harmonic transition-state theory on rev-vdW-DF2 gives cyclo[CCHCH(O)CHCH]* → cyclo[CCCH(O)CHCH]* + H* on Ru(101̄1) (remark: this method missed its lab check on barriers) a log10(k_1/s⁻¹), forward step, T = 200 °C of 4.7, a log10(k_1/s⁻¹), forward step, T = 300 °C of 6.2, a log10(k_1/s⁻¹), forward step, T = 400 °C of 7.3 and a log10 of the reverse rate constant in s⁻¹ at 300 °C, per site at unit coverages of 7.7. harmonic transition-state theory on optB88-vdW//rev-vdW-DF2 gives the reaction Al(CH3CH(CH2)CH3)3I* + Cu* → Al(CH3CH(CH2)CH3)2I* + Cu(CH3CH(CH2)CH3)* on Al-terminated θ-CuAl2(001) (remark: the same calculation in rev-vdW-DF2 missed its lab check on barriers; the surface itself rearranges; the saddle is only one stage's, and another may be higher; DFT didn't follow the whole path; the saddle is mainly another motion than the bond's breaking) a log₁₀(k_1/s⁻¹), forward step, per site with θ = 1 for each adsorbed reactant, T = 200 °C of 6.7, a log₁₀(k_1/s⁻¹), forward step, per site with θ = 1 for each adsorbed reactant, T = 300 °C of 7.7 and a log₁₀(k_1/s⁻¹), forward step, per site with θ = 1 for each adsorbed reactant, T = 400 °C of 8.5. harmonic transition-state theory on optB88-vdW//rev-vdW-DF2 predicts that the reaction Ta(NH2)Cl5* → Ta(HCl)(NH)Cl4* on N-terminated ε-TaN(10-11) (remark: the same calculation in rev-vdW-DF2 missed its lab check on barriers; the barrier may be too low, as DFT didn't follow the whole path) has a log10(k_1/s⁻¹), forward step, T = 200 °C of -4.0, a log10(k_1/s⁻¹), forward step, T = 300 °C of -0.8, a log10(k_1/s⁻¹), forward step, T = 400 °C of 1.4 and a common logarithm of the rate constant of the back reaction in s⁻¹ at 300 °C of 2.0. harmonic transition-state theory on r2SCAN+rVV10//rev-vdW-DF2 gives AlH₃I* → AlH₃* + I* on the Al-terminated Al₃Ta(110) surface (remark: the same calculation in rev-vdW-DF2 missed its lab check on barriers) a log10(k_1/s⁻¹), forward step, T = 200 °C of 11.4, a log10(k_1/s⁻¹), forward step, T = 300 °C of 11.7, a log10(k_1/s⁻¹), forward step, T = 400 °C of 11.9 and a log10 of the reverse rate constant in s⁻¹ at 300 °C, per site at unit coverages of 10.8. harmonic transition-state theory on RPBE//rev-vdW-DF2 predicts that SiF₂I₂* ⟶ SiF₂I* + I* at the Ni-terminated (100) facet of δ-phase Ni₂Si (lattice constants b < a < c) has a log10(k_1/s⁻¹), forward step, T = 200 °C of 8.9, a log10(k_1/s⁻¹), forward step, T = 300 °C of 9.5, a log10(k_1/s⁻¹), forward step, T = 400 °C of 10.0 and a base-10 logarithm of the reactive sticking coefficient at 300 °C of -4.4. harmonic transition-state theory on r2SCAN+rVV10//rev-vdW-DF2 gives hydrogen loss from adsorbed PH₃ (PH₃* → PH₂* + H*) on the Ni/Si-terminated NiSi(010) slab with bulk axes b < a < c (remark: the same calculation in rev-vdW-DF2 missed its lab check on barriers) a log10(k_1/s⁻¹), forward step, T = 200 °C of 8.2, a log10(k_1/s⁻¹), forward step, T = 300 °C of 8.8, a log10(k_1/s⁻¹), forward step, T = 400 °C of 9.3, a log10 of the reverse rate constant in s⁻¹ at 300 °C, per site at unit coverages of 1.6 and a base-10 logarithm of the reactive sticking coefficient at 300 °C of 0.0. harmonic transition-state theory on r2SCAN+rVV10//rev-vdW-DF2 predicts that the reaction SiBr2Cl2* → SiBr2Cl* + Cl* on Mo/Si-terminated tetragonal MoSi2(110) (remark: the same calculation in rev-vdW-DF2 missed its lab check on barriers; the barrier may be too low, as DFT didn't follow the whole path) has a log10(k_1/s⁻¹), forward step, T = 200 °C of 8.7, a log10(k_1/s⁻¹), forward step, T = 300 °C of 9.4, a log10(k_1/s⁻¹), forward step, T = 400 °C of 9.9, a log10 of the reverse rate constant in s⁻¹ at 300 °C, per site at unit coverages of 4.0 and a base-10 logarithm of the reactive sticking coefficient at 300 °C of 0.0. harmonic transition-state theory on r2SCAN+rVV10//rev-vdW-DF2 predicts that CHNH₂(ads) → CNH₂(ads) + H(ads) on Si-terminated RhSi(011) (MnP type, axes b < a < c) (remark: the same calculation in rev-vdW-DF2 missed its lab check on barriers) has a log10(k_1/s⁻¹), forward step, T = 200 °C of -2.7, a log10(k_1/s⁻¹), forward step, T = 300 °C of 0.0, a log10(k_1/s⁻¹), forward step, T = 400 °C of 1.9 and a log10 of the reverse rate constant in s⁻¹ at 300 °C, per site at unit coverages of 4.3.